Simulation summary

Within hybrid DFT (HSE06), K at the Zr position in ordered PbZr0.5Ti0.5O3 (R3m, No. 160) (remark: this charge state isn't settled) is found to have a d_min(K–O), q = +1 of 2.39 Å, a K displacement from the ideal lattice site, charge state +1 of 0.68 Å, a d_min(K–O), q = -1 of 2.48 Å, a K displacement from the ideal lattice site, charge state -1 of 0.91 Å, a d_min(K–O), q = -3 of 2.30 Å and a K displacement from the ideal lattice site, charge state -3 of 0.21 Å.
Interstitial K in YAG (Y3Al5O12) (Ia-3d) was studied in DD-RSH-CAM (remark: this charge state isn't settled), where its d_min(K–O), q = -1 equals 2.24 Å.